DFT results

compound; symmetry; system; theory; remark; result
Ga2CO; P3m1; (11-20) surface, 6.7 Å film; r²SCAN; doubtful: it includes the strain energy of another functional's geometry; surface energy 1.17 J/m²
ordered Sn0.25Ge0.25Si0.5O2; C2; -; PBEsol; -; theoretical band gap 3.37 eV
FeB-type HfSi; -; (100) slab, 13.8 Å thick; PW91; -; density of states within about 0.2 eV of the Fermi level 0.473 states/eV per atom
YTlS2; R-3m; (11-20) slab, 4.0 Å thick; LDA; doubtful: it includes the strain energy of another functional's geometry; surface energy 0.62 J/m²
ordered Ge0.9Si0.1; R3m; V_Ge⁰ (site 1 of 9), 30-atom simulation cell; PBEsol; -; "mean outward shift of the defect site's first shell of neighbours -0.373 Å; largest shift of a host atom 0.432 Å"
PtPdGe2; Pmn21; (010) surface, 11.4 Å film; r²SCAN; -; density of states within about 0.2 eV of the Fermi level 0.297 states/eV per atom
BaSrTa2O6; P4/mmm; -; LDA; -; density of states within about 0.4 eV of the Fermi level 0.233 states/eV per atom
rock salt SnAs; -; (110) slab, 12.1 Å thick; PBE; doubtful: it includes the strain energy of another functional's geometry; surface energy 0.42 J/m²
ordered Ba0.5Sr0.5HfO3; Cmmm; -; r²SCAN; -; "lattice constant a 8.249 Å; lattice constant b 8.290 Å; lattice constant c 4.159 Å"
In3Ga3Al2P8; C2; -; GFN1-xTB (tight binding); -; "shear modulus (Hill average) 33.84 GPa; Young's modulus (Hill average) 87.65 GPa; highest zone-centre vibration of the computed cell 402.6 cm⁻¹"
C54 TiGe2; Fddd; (100) slab, 6.2 Å thick; PBE; -; work function 3.82 eV
ordered Sn0.5Ge0.5O2; P2/c; (001) slab, 7.6 Å thick; rigid-ion Morse (force field); -; surface energy 1.99 J/m²
ordered Co2Hf0.5Zr0.5Si2; P4/mmm; Al_Co, 12.5% Al-doped; PBE; -; "lattice constant a 3.728 Å; lattice constant c 9.863 Å; mean distance from the doped site to its 4 nearest neighbours 2.400 Å; change in volume per atom 1.990 %"
AlGa5P6; P3m1; Cd_Al, site fraction 1/4; PBE; doubtful: the moment doesn't fit the electron count, so bands are partly filled on this k-mesh; "net spin moment of the cell 0.555 μB; largest spin moment on one atom 0.066 μB"
ordered Hf0.5Zr0.5Fe2; P-6m2; -; PET-OMat-S (machine-learned potential); -; bulk modulus 106 GPa
In3Al2ScN6; C2/m; (010) slab, 9.4 Å thick; PBEsol; -; surface energy 2.22 J/m²